{"compound": "α-quartz SiO2", "system": "Na interstitial (Na_i), total magnetization (μB): 0 for q = +1, 1 for q = 0", "method": "HSE06", "remark": "one charge is never the lowest (negative U); one vibration describes it poorly; such values missed their lab check", "Huang–Rhys factor on the q = +1 potential energy surface, starting from the q = 0 structure": 120, "effective phonon energy ħΩ in charge state +1, along the +1/0 configuration coordinate [meV]": 25, "effective phonon energy ħΩ in charge state 0, along the +1/0 configuration coordinate [meV]": 28, "0 K emission peak width (FWHM) for capture of a VBM hole by the 0 charge state [eV]": 0.72}